DFT results

Crystal	Symmetry	Theory	Static ε$_r$
CsMo$_2$O$_2$(PO$_4$)(P$_2$O$_7$)	P2/c	r2SCAN+U and HSE06	10